- amorphous Ga15Te73.1S11.9: a learned potential dens. 5.310 g/cm3, number density 29.734 atoms/nm³, average coordination 2.655
- amorphous Si-N (47 at.% N, balance Si, mass density 2.828 g cm⁻³): r2SCAN with HSE06's shift (remark: a learned potential made the glass; this method failed a lab check: refractive index) refractive index n at λ = 633 nm 2.664